| formula | theory | interface energy per unit area [J m⁻²] |
|---|---|---|
| Zr2Si contact to Ge (111) | r²SCAN | 0.30 |